Computed values

[r²SCAN] CsNaHfO3 (Cmcm), at 600 K: cubic force at classical thermal amplitudes (% of harmonic) = 25, four-phonon scattering as a percentage of all scattering of heat-carrying phonons = 20, percentage contribution of tunneling to thermal conductivity = 13
[r²SCAN] fluorite-type PtSn2 (Fm-3m, #225), T/K = 300: cubic force at classical thermal amplitudes (% of harmonic) = 21, four-phonon scattering as a percentage of all scattering of heat-carrying phonons = 8, percentage contribution of tunneling to thermal conductivity = 4
[r²SCAN] Ca3Al2N4 (C2/c), at 300 K: cubic force at classical thermal amplitudes (% of harmonic) = 14, four-phonon scattering as a percentage of all scattering of heat-carrying phonons = 9, percentage contribution of tunneling to thermal conductivity = 10
[r2SCAN+rVV10] BPS4 (I222, #23), T/K = 600: cubic force at classical thermal amplitudes (% of harmonic) = 21, four-phonon scattering as a percentage of all scattering of heat-carrying phonons = 30, percentage contribution of tunneling to thermal conductivity = 4
[r2SCAN+U] NiWO4 (C2/m, #12), T/K = 300: cubic force at classical thermal amplitudes (% of harmonic) = 14, four-phonon scattering as a percentage of all scattering of heat-carrying phonons = 5, percentage contribution of tunneling to thermal conductivity = 6
[r²SCAN] C40 TaSi2 (P6222, #180), T/K = 300: cubic force at classical thermal amplitudes (% of harmonic) = 13, four-phonon scattering as a percentage of all scattering of heat-carrying phonons = 2, percentage contribution of tunneling to thermal conductivity = 1
[r²SCAN] Cu6MnTaSe8 (F-43m), at 300 K: cubic force at classical thermal amplitudes (% of harmonic) = 21, four-phonon scattering as a percentage of all scattering of heat-carrying phonons = 17, percentage contribution of tunneling to thermal conductivity = 2
[r²SCAN] Cu2BeSnSe4 (I-4, #82), T/K = 300: cubic force at classical thermal amplitudes (% of harmonic) = 21, four-phonon scattering as a percentage of all scattering of heat-carrying phonons = 15, percentage contribution of tunneling to thermal conductivity = 2
[r²SCAN] LaPN2 (C2/c, #15), T/K = 600: cubic force at classical thermal amplitudes (% of harmonic) = 25, four-phonon scattering as a percentage of all scattering of heat-carrying phonons = 33, percentage contribution of tunneling to thermal conductivity = 13
[r2SCAN+U] HoCrTeO6 (P-31c), at 300 K: cubic force at classical thermal amplitudes (% of harmonic) = 13, four-phonon scattering as a percentage of all scattering of heat-carrying phonons = 4, percentage contribution of tunneling to thermal conductivity = 2
[r²SCAN] spinel CdSc2S4, T/K = 300: cubic force at classical thermal amplitudes (% of harmonic) = 19, four-phonon scattering as a percentage of all scattering of heat-carrying phonons = 7, percentage contribution of tunneling to thermal conductivity = 5
[r²SCAN] AlPSeS3 (P1, #1), T/K = 300: cubic force at classical thermal amplitudes (% of harmonic) = 16, four-phonon scattering as a percentage of all scattering of heat-carrying phonons = 12, percentage contribution of tunneling to thermal conductivity = 1
[r²SCAN] Sr6GeO8 (Fm-3m, #225), T/K = 300: cubic force at classical thermal amplitudes (% of harmonic) = 17, four-phonon scattering as a percentage of all scattering of heat-carrying phonons = 6, percentage contribution of tunneling to thermal conductivity = 10
[r²SCAN] Nb3Se4 (P63/m, #176), T/K = 300: cubic force at classical thermal amplitudes (% of harmonic) = 15, four-phonon scattering as a percentage of all scattering of heat-carrying phonons = 2, percentage contribution of tunneling to thermal conductivity = 2
[r²SCAN] SrWON2 (Pca21), at 600 K: cubic force at classical thermal amplitudes (% of harmonic) = 19, four-phonon scattering as a percentage of all scattering of heat-carrying phonons = 12, percentage contribution of tunneling to thermal conductivity = 22
[r²SCAN] open-framework Si (Si24) (Cmcm), at 300 K: cubic force at classical thermal amplitudes (% of harmonic) = 15, four-phonon scattering as a percentage of all scattering of heat-carrying phonons = 6, percentage contribution of tunneling to thermal conductivity = 0.00
[r2SCAN+U] Mn2TiO4 (P4322, #95), T/K = 300: cubic force at classical thermal amplitudes (% of harmonic) = 17, four-phonon scattering as a percentage of all scattering of heat-carrying phonons = 5, percentage contribution of tunneling to thermal conductivity = 10
[r2SCAN+rVV10] Ba2P2S6 (P21/c, #14), T/K = 300: cubic force at classical thermal amplitudes (% of harmonic) = 16, four-phonon scattering as a percentage of all scattering of heat-carrying phonons = 7, percentage contribution of tunneling to thermal conductivity = 7
[r²SCAN] MgV4S8 (F-43m, #216), T/K = 600: cubic force at classical thermal amplitudes (% of harmonic) = 23, four-phonon scattering as a percentage of all scattering of heat-carrying phonons = 5, percentage contribution of tunneling to thermal conductivity = 5
[r²SCAN] SrMnAsF (P4/nmm), at 300 K: cubic force at classical thermal amplitudes (% of harmonic) = 20, four-phonon scattering as a percentage of all scattering of heat-carrying phonons = 7, percentage contribution of tunneling to thermal conductivity = 2
[r2SCAN+rVV10] K3BiSe3 (P213), at 300 K: cubic force at classical thermal amplitudes (% of harmonic) = 27, four-phonon scattering as a percentage of all scattering of heat-carrying phonons = 8, percentage contribution of tunneling to thermal conductivity = 26
[r2SCAN+rVV10] Rb2S2 (Immm, #71), T/K = 300: cubic force at classical thermal amplitudes (% of harmonic) = 27, four-phonon scattering as a percentage of all scattering of heat-carrying phonons = 13, percentage contribution of tunneling to thermal conductivity = 4
[r2SCAN+rVV10] K3ScP2 (Ibam, #72), T/K = 300: cubic force at classical thermal amplitudes (% of harmonic) = 21, four-phonon scattering as a percentage of all scattering of heat-carrying phonons = 12, percentage contribution of tunneling to thermal conductivity = 14
[r²SCAN] Eu2GeOsO8 (C2, #5), T/K = 300: cubic force at classical thermal amplitudes (% of harmonic) = 16, four-phonon scattering as a percentage of all scattering of heat-carrying phonons = 4, percentage contribution of tunneling to thermal conductivity = 6